{"compound": "Bi3FeCr2O12", "space_group": "C2/c, #15", "method": "r2SCAN+U", "mean Bader effective charge Q_B of Bi [e]": 2.07, "mean Bader effective charge Q_B of Fe [e]": 1.89, "mean Bader effective charge Q_B of Cr [e]": 2.21, "mean Bader effective charge Q_B of O [e]": -1.04}